compound & space group & system & functional & remark & result & expt. \\
\hline
monoclinic PbHgTe$_2$ & C2/m & -2.4% biaxial strain in the (010) plane & r²SCAN & - & density of states within about 0.4 eV of the Fermi energy 0.299 states/eV per atom; strain energy E$_s$ 6.437 meV per atom; average in-plane stress (tensile positive) -1.339 GPa & - \\
Sc4ZrS & C2/c & at 0.5 GPa & DFT-LDA & - & density of states within about 0.4 eV of the Fermi energy 1.093 states/eV per atom & - \\
Ba3SrFe2Se9 & P3m1 & at 3 GPa & DFT-LDA & not the ground state & density of states within about 0.4 eV of the Fermi energy 0.757 states/eV per atom; spin polarization near E$_F$ 0.10 %; largest on-site spin moment 2.749 μB & - \\
HfTi2PdNi3P4 & Pm & at 4 GPa & r²SCAN & - & density of states within about 0.4 eV of the Fermi energy 0.329 states/eV per atom & - \\
orthorhombic Zr$_3$Nb$_3$N$_4$O$_6$ & Amm2 & - & GGA-PBEsol & doubtful: the average over energy may be far from the value at the Fermi level itself, and can even change the other way & density of states within about 0.4 eV of the Fermi energy 0.363 states/eV per atom & - \\
monoclinic Ti$_6$C$_3$N$_2$ & C2/m & -1% biaxial strain in the (010) plane & r²SCAN & - & density of states within about 0.4 eV of the Fermi energy 0.343 states/eV per atom; strain energy E$_s$ 3.611 meV per atom; average in-plane stress (tensile positive) -5.256 GPa & - \\
CaFe4Sb12 & Im-3 & no spin & GGA-PBEsol & - & density of states within about 0.4 eV of the Fermi energy 0.938 states/eV per atom; energy difference E − E(FM start) 23.92 meV per Fe atom & - \\
orthorhombic MnAl & Imma & spins ferromagnetic & GGA-PBEsol & - & density of states within about 0.4 eV of the Fermi energy 0.893 states/eV per atom; spin polarization near E$_F$ -38.80 %; largest on-site spin moment 1.838 μB & MnAl (τ, P4/mmm): ordered moment 1.94 μB (for Mn) \\
Hf4AlC3 & P63/mmc & +1% biaxial strain in the (11-20) plane, other dimensions held & r²SCAN & - & density of states within about 0.4 eV of the Fermi energy 0.211 states/eV per atom; strain energy E$_s$ 3.926 meV per atom; average in-plane stress (tensile positive) 4.247 GPa & - \\
TaWV2S8 & P3m1 & - & r²SCAN & - & density of states within about 0.4 eV of the Fermi energy 0.268 states/eV per atom; spin polarization near E$_F$ -32.05 %; largest on-site spin moment 0.979 μB & - \\
orthorhombic ordered Mo$_2$Si$_{0.5}$Ge$_{0.5}$ & Pmc2$_1$ & - & HSEsol & - & density of states within about 0.4 eV of the Fermi energy 0.584 states/eV per atom & - \\
orthorhombic InSb & Pmna & +1.5% uniaxial strain along [001] & r²SCAN & - & density of states within about 0.4 eV of the Fermi energy 0.508 states/eV per atom; strain energy E$_s$ 1.684 meV per atom; uniaxial stress σ (positive in tension) 1.348 GPa & - \\